When the Na<sub>Mg</sub> defect in ordered Mg<sub>0.5</sub>Zn<sub>0.5</sub>Se (P-4m2) (an ordered alloy, with the pure elements as reservoirs) is calculated with r2SCAN+rVV10 with HSE06 band edges (remark: not checked against measurements), the E<sub>form</sub> (E<sub>F</sub> at midgap) is 1.54 eV and the thermodynamically stable charge state at E<sub>F</sub> = E<sub>VBM</sub> + E<sub>g</sub>/2 is -1 e. When the Li<sub>In</sub> defect in InSb (with the pure elements as reservoirs) is calculated with rev-vdW-DF2 with HSE06 band edges (remark: an unsure finite-size correction; not checked against measurements), the E<sub>form</sub> (E<sub>F</sub> at midgap) is 0.48 eV and the thermodynamically stable charge state at E<sub>F</sub> = E<sub>VBM</sub> + E<sub>g</sub>/2 is -2 e. When the Fe<sub>i</sub> defect in ordered Hf<sub>0.5</sub>Zr<sub>0.5</sub>O<sub>2</sub> (P2<sub>1</sub>) (an ordered alloy, with the pure elements as reservoirs) is calculated with r2SCAN with HSE06 band edges (remark: a lower state may be missing; not checked against measurements), the E<sub>form</sub> (E<sub>F</sub> at midgap) is 3.05 eV and the thermodynamically stable charge state at E<sub>F</sub> = E<sub>VBM</sub> + E<sub>g</sub>/2 is 2 e. We ran rev-vdW-DF2 with HSE06 band edges on the Ir<sub>Mo</sub> defect in 3R-MoS<sub>2</sub> (with the pure elements as reservoirs) (remark: not checked against measurements) and found that its E<sub>form</sub> (E<sub>F</sub> at midgap) is 4.29 eV and its thermodynamically stable charge state at E<sub>F</sub> = E<sub>VBM</sub> + E<sub>g</sub>/2 is 0.00 e. We ran r2SCAN with HSE06 band edges on the I<sub>Se</sub> defect in ZnSe (with the pure elements as reservoirs) (remark: not checked against measurements) and found that its E<sub>form</sub> (E<sub>F</sub> at midgap) is 0.88 eV and its thermodynamically stable charge state at E<sub>F</sub> = E<sub>VBM</sub> + E<sub>g</sub>/2 is 1 e. When the B<sub>i</sub> defect in ordered Mg<sub>0.75</sub>Cd<sub>0.25</sub>Te (P-43m) (an ordered alloy, with the pure elements as reservoirs) is calculated with r2SCAN+rVV10 with HSE06 band edges (remark: a lower state may be missing; not checked against measurements), the E<sub>form</sub> (E<sub>F</sub> at midgap) is 4.29 eV and the thermodynamically stable charge state at E<sub>F</sub> = E<sub>VBM</sub> + E<sub>g</sub>/2 is 1 e. We ran r2SCAN with HSE06 band edges on the Fe<sub>i</sub> defect in CuAu-ordered Ga<sub>0.5</sub>Al<sub>0.5</sub>As (an ordered alloy, with the pure elements as reservoirs) (remark: a lower state may be missing; not checked against measurements) and found that its E<sub>form</sub> (E<sub>F</sub> at midgap) is 2.27 eV and its thermodynamically stable charge state at E<sub>F</sub> = E<sub>VBM</sub> + E<sub>g</sub>/2 is 1 e. We ran r2SCAN with HSE06 band edges on the Sr<sub>Cd</sub> defect in hawleyite (CdS) (with the pure elements as reservoirs) (remark: not checked against measurements) and found that its E<sub>form</sub> (E<sub>F</sub> at midgap) is -2.27 eV and its thermodynamically stable charge state at E<sub>F</sub> = E<sub>VBM</sub> + E<sub>g</sub>/2 is 0.00 e.